First-principles data

Compound & Space group & Case & Theory & Remark & Result & experiment \\
\hline
tetragonal ScNdGe & I4/mmm, #139 & - & PBEsol & - & atomic volume 24 Å3/atom & - \\
γ-tungstia & - & palladium at the tungsten position (site 1 of 2), on 1 of 8 sublattice sites & LDA & doubtful: the moment doesn't fit the electron count, so bands are partly filled on this k-mesh & calculated widest DOS gap near the Fermi level EF 0.757 eV; calculated E_LUMO − E_HOMO 0.000 eV & undoped WO3 (P21/c): band gap = 2.7 eV \\